Calculated properties

Crystal & Space group & Functional & Elastic constant C33 [GPa] & Elastic constant C44 [GPa] & Drude plasma energy (mean over directions) [eV] & Drude plasma energy (in the basal plane) [eV] & Drude plasma energy (along c) [eV] & Resistivity times mean free path, ρλ (mean over directions) [10⁻¹⁶ Ω m²] \\
\hline
Sr2Ir2InSi & P4mm & PBEsol & 53.88 & 27.81 & 3.114 & 3.054 & 3.229 & 22.15 \\